{"compound": "alpha-cristobalite SiO₂ (101) surface, single silanol coverage 4.9 /nm²", "system": "reaction O-H* + WF6 → O-WF5* + HF (first ligand exchange), 1.63 nm² cell", "method": "RPBE//r2SCAN+rVV10", "remark": "r2SCAN+rVV10 missed its lab check on barriers", "activation barrier (from the adsorbed state) [eV]": 1.29, "transition-state energy (relative to the separated reactants) [eV]": 1.50, "reverse barrier (from the adsorbed products) [eV]": 0.87, "overall barrier (largest rise from any state to a later one, desorption included) [eV]": 1.50}
{"compound": "otherwise hydrogen-covered silicon (110) surface", "system": "reaction SnH4(g) → SnH3* + H* (dissociative adsorption) at two bonded surface atoms (bare Si and bare Si), 1.25 nm² cell", "method": "HSE06-D3(BJ)//r2SCAN+rVV10 with a ωB97M-V cluster correction", "remark": "r2SCAN+rVV10 missed its lab check on barriers", "activation barrier (from the adsorbed state) [eV]": 0.15, "transition-state energy (relative to the separated reactants) [eV]": -0.49, "reverse barrier [eV]": 2.25}